Simulation summary

formula & symmetry & theory & remark & result \\
\hline
BeHgMgTe₃ & Imm2 & GAM & - & direction-averaged hole mass mh (harmonic mean) 0.221 m₀ \\
ScZn₂SbSO₅ & P1 & LDA & - & direction-averaged hole mass mh (harmonic mean) 1.086 m₀ \\
K₄AgCl₅ & R-3m & PBEsol & - & direction-averaged hole mass mh (harmonic mean) 2.123 m₀; isotropic shear modulus μ (Hill approximation) 6.22 GPa; VRH Young's modulus 17.16 GPa; stiffness matrix element C11 29.04 GPa; stiffness matrix element C12 24.14 GPa \\
AgIn4AlSe8 & P-42m & HSE06 & doubtful & direction-averaged hole mass mh (harmonic mean) 1.001 m₀ \\
Cu2SiSe3 & Cmc21 & PBEsol & - & direction-averaged hole mass mh (harmonic mean) 0.596 m₀; isotropic shear modulus μ (Hill approximation) 30.85 GPa; VRH Young's modulus 81.43 GPa; Voigt-Reuss-Hill Poisson ratio ν_VRH 0.320; longitudinal sound velocity vl (polycrystalline) 4.662 km s⁻¹ \\
ordered CsBaAs₀.₅Sb₀.₅ & P4mm & PBEsol & - & direction-averaged hole mass mh (harmonic mean) 0.869 m₀; isotropic shear modulus μ (Hill approximation) 5.17 GPa; VRH Young's modulus 13.77 GPa; stiffness matrix element C11 24.29 GPa; stiffness matrix element C12 3.70 GPa \\
Sr₂SF₂ & P-3m1 & r²SCAN & doubtful & direction-averaged hole mass mh (harmonic mean) 1.542 m₀ \\
Ca2CdBr6 & C2/m & rVV10 & - & direction-averaged hole mass mh (harmonic mean) 0.793 m₀; isotropic shear modulus μ (Hill approximation) 9.08 GPa; VRH Young's modulus 23.53 GPa; highest Gamma-point phonon wavenumber of the calculated cell 232.2 cm⁻¹; Voigt-Reuss-Hill Poisson ratio ν_VRH 0.296 \\
AlB₄N₅ & Imm2 & PBEsol & doubtful & direction-averaged hole mass mh (harmonic mean) 0.955 m₀ \\
RbBaHgBi & F-43m & WC & - & direction-averaged hole mass mh (harmonic mean) 0.373 m₀ \\
La₂CN₂O₂ & P-3m1 & LDA & doubtful & direction-averaged hole mass mh (harmonic mean) 1.779 m₀ \\
BiSbF6 & Amm2 & r²SCAN & doubtful & direction-averaged hole mass mh (harmonic mean) 2.491 m₀ \\
KMg4As3 & P4/mmm & AM05 & - & direction-averaged hole mass mh (harmonic mean) 0.616 m₀; isotropic shear modulus μ (Hill approximation) 12.14 GPa; VRH Young's modulus 31.66 GPa; stiffness matrix element C11 81.59 GPa; stiffness matrix element C12 13.24 GPa \\
ordered CsK₀.₅Na₁.₅H₂F & C2 & r²SCAN & - & direction-averaged hole mass mh (harmonic mean) 1.749 m₀; highest Gamma-point phonon wavenumber of the calculated cell 937.6 cm⁻¹ \\
PbB₂S₄ & I422 & SCAN & doubtful & direction-averaged hole mass mh (harmonic mean) 0.581 m₀ \\
ordered K₂Si₀.₅Ge₀.₅P₂ & I222 & r²SCAN & - & direction-averaged hole mass mh (harmonic mean) 1.057 m₀ \\